First-principles data

A selenium dopant on an oxygen site in monoclinic zirconia (charge +3, spin 1/2, on the O site with 3 Zr at a mean 2.09 Å, about C1 symmetry, nucleus: Zr with 6 O at 2.03 to 2.33 Å and 1 Se at 2.98 Å, 2.98 Å from the atom with the most spin) was studied in hybrid DFT (HSE06) (remark: this charge is never the stable one; the isotropic part lacks core polarization), where its ⁹¹Zr anisotropic hyperfine coupling constant b (A∥ = a + 2b) equals -5.25 MHz. Within r2SCAN molecular dynamics, one impact of a neutral 25 eV He atom on bare W(100) surface (normal incidence, impact parameter 1.45 Å to a topmost W and 1.35 Å to a second W 1.5 Å below the top, T = 0 K, at maximum force on the projectile) (remark: the total energy wasn't well conserved; one trajectory, not a mean) is found to have a projectile's kinetic energy of 4.95 eV. Within r2SCAN+rVV10, the reaction N-H* + SiH2(NMe2)2 → N-SiH2(NMe2)* + HNMe2 (first ligand exchange) on (0001) face of β-Si3N4 bearing 6.0 NH2 and 6.0 NH per 100 Å² (1.50 nm² surface cell) is found to have a ZPE(TS) − ZPE(adsorbed reactants) of -0.06 eV, a ZPE(TS) − ZPE(separated reactants) of -0.04 eV, a vibrational zero-point contribution to the adsorption energy ΔE_ads in the pre-reaction complex of 0.02 eV and a zero-point energy correction to the reaction energy (separated reactants to separated products) of 0.00 eV. The reaction SiH2* → SiH* + H* (decomposition of an adsorbed fragment; the group's H moves to a surface Ge atom that is bonded to its site) bridging neighbouring atoms of two dimers in one row (Ge and Ge) on otherwise adsorbate-free Ge(001)-2×1 at −3.0% in-plane strain (surface cell area 2.41 nm²) was studied in HSE06-D3(BJ)//r2SCAN+rVV10 (remark: r2SCAN+rVV10 missed its lab check on barriers; a state with two lone dangling bonds may have a lower, spin-polarized form), where its activation energy equals 1.24 eV and its reverse barrier height Eb,rev equals 0.71 eV.